DFT results

Cl3Cs2GeI (space group Pnma) was studied in r2SCAN+rVV10, where its formation enthalpy equals -1.65 eV per atom.